Simulation summary

Ir(111) (clean surface), surface Ir atom (bonded to 9 Ir, and to In of the adsorbate; level with the adsorbate-free surface's top heavy atom; one of 3 alike) beside the adsorbed product of the step InMe3 → InMe2* + Me*, coverage 0.98 per nm²
functional: r2SCAN ΔSCF on r2SCAN+rVV10 geometries
remark: its lab check passed, but had no case like this; the product may have lower forms
BE(Ir 4f7/2) relative to the Fermi edge with single-line experimental calibration: 60.32 eV
XPS chemical shift of Ir 4f7/2 from the substrate component: -0.49 eV
Ir 4f7/2 XPS shift due to initial-state effects, measured from the substrate's own peak: -0.51 eV
final-state contribution to the Ir 4f7/2 core-level shift relative to the substrate peak: 0.02 eV